Calculated properties

a-SiO₂ (4.1 OH/nm²), reaction O-H* + HfCp(OMe)3 → O-Hf(C5H5)(OMe)2* + MeOH (HfCp(OMe)3 = (cyclopentadienyl)trimethoxohafnium) at a full inhibitor layer of bis(dimethylamino)dimethylsilane (bound by SiMe2(NMe2)2 + H* → SiC4H12N* + C2H7N; 2.1 per nm²), 1.45 nm² supercell, gas pressure 10 Pa
functional: transition-state theory on ωB97M-V//r2SCAN+rVV10
remark: not checked against measurements; one patch of a glass that a learned potential made; the slab has a lower form; with estimated vibrations
k_B T² d ln k/dT for the reaction from the adsorbed state at 250 °C: 0.58 eV
log10[k(250 °C)/s⁻¹] for the adsorbed precursor state reacting: 2.8
log10 k_r (reverse reaction, k_r in s⁻¹) at 250 °C: 6.0
base-10 logarithm of the reactive sticking coefficient, 250 °C: -7.7

a-HfO₂ (6.7 OH/nm²), reaction O-H* + Hf(MeCp)2Me(OMe) → O-Hf(MeCp)2Me* + MeOH (Hf(MeCp)2Me(OMe) = methoxo(methyl)bis(methylcyclopentadienyl)hafnium) at a full inhibitor layer of bis(dimethylamino)dimethylsilane (bound by SiMe2(NMe2)2 + H* → SiC4H12N* + C2H7N; 1.7 per nm²), 1.19 nm² supercell, gas pressure 10 Pa
functional: transition-state theory on HSE06-D3(BJ)//r2SCAN+rVV10
remark: not checked against measurements; a surface atom is drawn up, over an unknown barrier; from a constrained structure, not a true saddle; one patch of a glass that a learned potential made; with estimated vibrations
k_B T² d ln k/dT for the reaction from the adsorbed state at 250 °C: 1.94 eV
log10[k(250 °C)/s⁻¹] for the adsorbed precursor state reacting: -7.8
base-10 logarithm of the reactive sticking coefficient, 250 °C: -19.6

clean ruthenium (0001) surface, reaction Ru(PhEt)(Et-chd) → Ru(PhEt)* + Et-chd* (Ru(PhEt)(Et-chd) = (1-ethyl-1,4-cyclohexadiene)(ethylbenzene)ruthenium) at a full inhibitor layer of aniline (bound by aniline → C6H6N* + ½ H2; 1.9 per nm²), less one molecule per cell,, 1.57 nm² supercell, gas pressure 10 Pa
functional: transition-state theory on optB88-vdW//r2SCAN+rVV10
remark: not checked against measurements; from a constrained structure, not a true saddle; with estimated vibrations
k_B T² d ln k/dT for the reaction from the adsorbed state at 250 °C: 2.00 eV
log10[k(250 °C)/s⁻¹] for the adsorbed precursor state reacting: -6.2
log10 k_r (reverse reaction, k_r in s⁻¹) at 250 °C: -5.6
log10 of the forward turnover frequency in s⁻¹ at 250 °C, neglecting the reverse reaction: -6.2

amorphous Si3N4 with 4.3 NH2 and 4.3 NH per nm², reaction N-H* + Ru(EtCp)2 → N-Ru(EtCp)* + EtCpH (Ru(EtCp)2 = bis(ethylcyclopentadienyl)ruthenium) at a full inhibitor layer of acetic acid (bound by AcOH + NH2* → C2H3O2* + NH3; 4.3 per nm²), less one molecule per cell,, 1.16 nm² cell, gas at 10 Pa
functional: transition-state theory on optB88-vdW//r2SCAN+rVV10
remark: not checked against measurements; a spectator ligand has slipped on or left its metal; an unconfirmed saddle; its edge-sharing tetrahedra may be unusually reactive; one patch of a glass that a learned potential made; the slab has a lower form; with estimated vibrations
k_B T² d ln k/dT for the reaction from the adsorbed state at 250 °C: 2.86 eV
log10[k(250 °C)/s⁻¹] for the adsorbed precursor state reacting: -14.6
log10 k_r (reverse reaction, k_r in s⁻¹) at 250 °C: 5.0
base-10 logarithm of the reactive sticking coefficient, 250 °C: -22.9